{"compound": "a-SiO2 with a surface OH coverage of 4.1 per nm²", "system": "reaction O-H* + SiHCl3 → O-SiCl3* + H2, at a gas pressure of 10 Pa, in a 1.45 nm² simulation cell", "method": "transition-state theory on ωB97M-V//r2SCAN+rVV10", "remark": "r2SCAN+rVV10 missed its lab check on sticking probabilities; one patch of a glass that a learned potential made; the slab has a lower form; with estimated vibrations", "decadic logarithm of the rate coefficient in s⁻¹ for reaction out of the adsorbed state at 250 °C": -2.5}